According to GGA-PBEsol, polar orthorhombic (Pca21) Hf0.5Zr0.5O2 ((011) film at -3% biaxial strain, one quasi-random Hf16Zr16O64 cell, uniform polarization reversal with oxygen crossing the cation planes, through Pbcm) (remark: not checked against measurements; the band's highest image may be no saddle) has an activation barrier for ferroelectric switching of 130.5 meV per formula unit.

According to r²SCAN, a N atom occupying an O lattice site neighboring a H interstitial in indium gallium zinc oxide InGaZnO4 in P2/m, monoclinic (ordered-cation cell, O site, neighbours 2 Ga + 2 Zn, d_avg = 2.03 Å, M = 1 μB (q = +3), M = 0 μB (q = +2), metastable at q = +2) (remark: one charge is never the lowest (negative U); the pair isn't bound at some charges; one charge would lose its carrier to a band; this method missed its lab check) has an E(+3/+2) - E_VBM of -0.01 eV and an E_CBM - E(+3/+2) of 1.80 eV.

According to GGA-PBEsol, P42/nmc Hf0.5Zr0.5O2 with Se replacing 6.25% of the anions (fully relaxed, single Hf16Zr16O60Se4 SQS) (remark: the same calculation in r2SCAN+rVV10 missed its lab check; the tetragonal cell is distorted, and is tetragonal only on average; linear only in small fields) has an orientationally averaged static dielectric constant, clamped cell of 43.0, a minimum principal static dielectric constant (clamped, constant strain) of 22.4, a middle principal static relative permittivity at fixed strain of 46.2 and a maximum principal static dielectric constant, strain-clamped of 60.5.

According to r²SCAN, B on the N site neighboring a C atom occupying a N lattice site in h-BN in P63/mmc, hexagonal (at the measured lattice, charge +3, atom: B with 1 C at 1.54 Å, 2 N at 1.54 to 1.57 Å and 1 B at 1.93 Å, part of the defect) has a net Bader charge on B in the ground state of 2.04 e and a Δq_Bader(B) relative to the pristine bulk of -0.18 e.

According to HSE, a Pd interstitial in ordered Hf0.5Zr0.5O2 in P21, monoclinic (alloy with ordered site occupancies) (remark: a lower state may be missing; less sure for a partly filled d or f shell; a charge may not be stable; the host's gap may be too narrow; this method missed its lab check) has an E(-3/-4) - E_VBM of 5.21 eV and an E_CBM - E(-3/-4) of 0.52 eV.

According to ωB97M-V/SMD//B3LYP-D4 with no outer waters, the aqueous conversion of [NbO(C3H2O4)(C3H3O4)(H2O)2] (distorted pentagonal bipyramidal, singlet, ligand bound by 4 carboxyl O, protonated at carboxyl O) to [NbO(C3H2O4)(C3H3O4)(H2O)] (octahedral, singlet, ligand bound by 4 carboxyl O, protonated at carboxyl O) (balanced by liquid water; ligand, in any protonation state: malonate) (remark: not checked against measurements) has a ΔG⦵ at 25 °C of 6.6 kJ/mol.

At the PBEsol + non-self-consistent spin-orbit coupling on rescaled r2SCAN geometries level, a free-standing (01-12) slab, 1.06 nm thick, of intermetallic Pt2Al3 in P-3m1, trigonal (conduction along [2-1-10] at 300 K, 15 atomic planes thick) (remark: not checked against measurements) shows a width-normalised ballistic conductance for a chemical potential shift of -0.2 eV of 7.41 G₀/nm, a width-normalised ballistic conductance for a chemical potential shift of -0.1 eV of 7.15 G₀/nm, a width-normalised ballistic conductance for a chemical potential shift of +0.1 eV of 5.95 G₀/nm and a width-normalised ballistic conductance for a chemical potential shift of +0.2 eV of 5.39 G₀/nm.

According to finite-field PBEsol, those unreacted Ge-H bonds that were held in place (3 per cell) around the step O-H* + HfCl4 → O-HfCl3* + HCl on Si0.5Ge0.5(100) dimer row with OH on Si and H on Ge in every dimer, alternating side to side (in-plane cell area of 1.2 nm²) (remark: not checked against measurements; one random arrangement of the alloy; the product may have lower forms; each bond is taken as a local mode) has a total IR intensity of their stretching modes after the reaction step (electric field normal to the surface) of 62 km/mol.

According to r²SCAN, an O atom (bonded to 1 In, 1 Ga and 1 Zn; 2.93 Å from the defect) at an O vacancy holding one H (charge +1; as H on metal; the missing O was bonded to 2 In, 1 Ga and 1 Zn; nearest metals In at 2.0 Å, Zn at 2.1 Å, In at 2.4 Å, Ga at 3.0 Å and Ga at 3.3 Å) in amorphous In-Ga-Zn oxide (In:Ga:Zn = 1:3:2) (remark: such values missed their lab check; a learned potential made the glass) has a ¹⁷O quadrupole coupling C_Q (eQV_zz/h) of 2.96 MHz and an asymmetry η_Q of the quadrupole coupling tensor of 0.45.

At the rev-vdW-DF2 level, Co substituted at Al sites of the Al3Sc(111)/graphene bilayer coincidence interface (solute coverage of one atom per 0.87 nm², surface unit cells matched 3:16, relative rotation 30°, 1.8% and 1.8% strain on graphene) (remark: not checked against measurements; an idealized interface, with no sites tried inside the graphene) shows a solute binding energy at the most stable site relative to a substitutional site in bulk Al3Sc, negative if bound of 0.51 eV.

At the r²SCAN level, a Ga atom (bonded to 5 O; 2.46 Å from the defect) at an O vacancy holding one H (charge +1; as H on metal; the missing O was bonded to 2 In and 2 Ga; nearest metals Ga at 2.0 Å, In at 2.0 Å, In at 2.2 Å, Ga at 2.5 Å and Ga at 3.7 Å) in amorphous In-Ga oxide (In:Ga = 2:1) (remark: such values missed their lab check; a learned potential made the glass) shows a C_Q(⁷¹Ga) of 18.6 MHz and an asymmetry η_Q of the quadrupole coupling tensor of 0.31.

At the HSE level, an adatom of Sc on free-standing monolayer 2H-MoSe2 (remark: such values missed their lab check) shows an E(+2/+1) - E_VBM of 0.43 eV, an E_CBM - E(+2/+1) of 1.54 eV and a Fermi-level position of the +2/+1 charge-state transition, with the vacuum level as zero of -5.29 eV.

According to PW6B95-D3(BJ) on a saddle from the learned potential OrbMol-v2, the insertion channel of the gas-phase SiCl2 + IrH(CO)4 reaction leading to Ir(SiHCl2)(CO)4 (remark: not checked against measurements; DFT didn't confirm this saddle) has an E_el(TS) − ΣE_el(isolated reactants) for the singlet path of 100.7 kJ/mol.

According to r2SCAN+rVV10, the reaction WCl4* → WCl3* + Cl* (further dissociation; following WCl5 → WCl4* + Cl*; the grafted W is bonded to four Ir of the surface) on bare Ir(111) facet (A = 1.02 nm² per surface cell) (remark: not checked against measurements) has an energy change of the reaction of -0.10 eV and a ΔE_rxn, product at the best site found of -0.18 eV.

At the ωB97M-V//ωB97X-D3(BJ) level, the gas-phase dissociative ionization e⁻ + Co(acac)(C2H4) → Co(C2H4)⁺ + acac + 2 e⁻ (acac: acetylacetonato) (remark: not checked against measurements) shows a thermochemical threshold at 0 K of 10.67 eV.

According to r2SCAN + transition-state theory with a kT/h prefactor, an O vacancy near the interface of amorphous Hf0.5Zr0.5O2 on amorphous SiO2 (5.6 Å into the amorphous Hf0.5Zr0.5O2 from interface 1, total charge +1, reaction: H in the O vacancy → the vacancy + H on a nearby anion) (remark: one path at one site in one model; an end point may not be fully relaxed; may include a change elsewhere in the stack; a lower spin state wasn't relaxed; not checked against measurements) has a log10 of the forward rate constant (s⁻¹) from the ZPE-corrected barrier at 125 °C of -18.2, a log10 of the forward rate constant (s⁻¹) from the ZPE-corrected barrier at 400 °C of -5.3, a common logarithm of the zero-point-corrected back-reaction rate in s⁻¹ at 125 °C of 9.6 and a common logarithm of the zero-point-corrected back-reaction rate in s⁻¹ at 400 °C of 11.2.

At the ωB97X-D3(BJ) level, gaseous MgCl(NiPr2) (name: chloro(diisopropylamido)magnesium) shows a zero-point energy of 5.334 eV.

According to RPBE//rev-vdW-DF2, Al(Me-amd)(CH3)2 adsorbed on Ni2Al3(10-11) with Al termination (Me-amd: N,N'-dimethylacetamidinate) (remark: the same calculation in rev-vdW-DF2 missed its lab check) has a chemisorption or physisorption energy (negative if bound) of -0.51 eV and a formation energy relative to Al(s), CH4(g), NH3(g) and H2(g) of 5.13 eV.

According to r²SCAN, O on As's site next to Si on Al's site in zinc-blende AlAs in F-43m (charge 0, C3v symmetry, local vibrational mode: the 2nd highest of 8, mostly of atoms other than the defect's O and Si) (remark: may lie within the host's longitudinal optical band) has a harmonic vibrational frequency of 415 1/cm and a harmonic frequency calculated in the 64-atom host supercell with one k-point of 415 1/cm.

According to r2SCAN-D4/SMD//B3LYP-D4, the Ti-O bond-breaking reaction in wet etching of Ti silicate by aqueous HCl (cluster model Ti(OH)3-OSi(OH)3) (via initial addition of the incoming ligand to the metal, 1 M etchant as a preformed complex, 3 added explicit waters) (remark: this method missed its lab check; the vibrations don't confirm a saddle; includes the metal's uptake of water; the metal may hold too few waters; forms with a further bridge, which can be much lower, were left out) has a Gibbs free energy of TS3 (Ti-O bond cleavage) relative to the separated reactants at 25 °C of 8.2 kJ/mol.

According to harmonic transition-state theory on optB88-vdW//rev-vdW-DF2, the surface reaction WOCl4_ad → WOCl3_ad + Cl_ad on Si-terminated WSi2(112) (tetragonal phase) in the presence of 12.1 coadsorbed O per nm² (in-plane cell area 1.24 nm²) (remark: the same calculation in rev-vdW-DF2 missed its lab check on clean surfaces' barriers; the surface itself rearranges; the layer rearranges into a higher form than its reference, and a lower one may exist; an adsorbed state may be short-lived; the barrier may be far too high, as the path may not begin at the reactant's lowest pose; may include a further rebuilding of the surface; a lower path, on which other bonds change too, may exist) has a log10 of the reverse rate coefficient in s⁻¹ per surface site at 300 °C, for unit coverages of the reacting species of 6.0.

At the RPBE//rev-vdW-DF2 level, the surface step AlH(CH3)2(ads) → AlH(CH3)(ads) + CH3(ads) on Al-terminated θ-CuAl2(001) with a preadsorbed hfac coverage of 2.2 nm⁻² (1.83 nm² cell, hfac: hexafluoroacetylacetonate) (remark: counts from the reactant's rearranged layer; the search may have missed a lower arrangement of the layer) shows an apparent activation energy relative to the gas-phase reactant of 0.07 eV.

According to PBEsol ΔSCF on r2SCAN+rVV10 geometries, a C atom (bonded to 2 H and 2 C; C-C 1.50 to 1.52 Å) of intact adsorbed Ru(EtCp)2 on bare β-Si3N4(0001) (coverage 0.67 per nm²) (remark: not checked against measurements; the surface is metastable, as it has a lower form; partly dissociated, with a bond stretched by over 18%) has a core-level C 1s binding-energy shift (relative to C bonded to 2 H and 2 C in gaseous Ru(EtCp)2) of 1.06 eV.

At the ωB97M-V//ωB97X-D3(BJ) level, the gas-phase protolysis Ru(acac)3 + HCl → Ru(acac)2Cl + Hacac (Hacac: acetylacetone (enol), acac: acetylacetonate) (remark: this method missed its lab check on activation energies; the saddle lies below the separated products) shows a Δ‡H at 298 K (doublet PES, referenced to separated reactants) of 73.3 kJ/mol.